With DFT (LDA), we obtain for a tetragonal Ru2LaP2(100) slab in I4/mmm (8.1 Å film) (remark: doubtful: it includes the strain energy of another functional's geometry) a surface energy γ of 1.94 J m-2.